Computed values

With PET-OMAD-S (machine-learned potential), we obtain for RuPt₂Au intermetallic in No. 123 a C44 of 76.17 GPa, a Poisson's ratio (Voigt–Reuss–Hill average) of 0.344, a longitudinal wave velocity of the polycrystalline aggregate of 4.285 km s⁻¹, a polycrystalline shear wave velocity of 2.089 km s⁻¹ and a Debye temperature from elastic wave velocities of 283.0 K.
With PBEsol, we obtain for CO₂V₆ in No. 162 (in the Ti₆CO₂ lattice) (remark: doubtful) an electron-phonon resistivity at 300 K of 83.9 micro-ohm cm.
With optB88-vdW, we obtain for AgCu5 in R32 (remark: doubtful: it includes the strain energy of another functional's geometry) a ΔHf of 0.09 eV/atom.
With HSE06, we obtain for cubic boron nitride (+1% equibiaxial strain in (111)) a calculated E_gap of 5.84 eV. When unstrained BN (cubic, F-43m) is measured, the band gap is 6.1 eV.
With PBEsol, we obtain for BaCo2GeP in I4mm a V/N of 18.0 Å³/atom.
With r²SCAN+D3(BJ), we obtain for SnWMoS6 in Cm (+2% uniaxial strain along [010]) a V/N of 19.9 Å³/atom.
Calculations on rhodium arsenide (Rh₃As₂) in No. 164 with PBEsol yield a V/N of 15.3 Å³/atom.
With PBEsol, we obtain for AlB3P4 in R3m a V/N of 13.4 Å³/atom.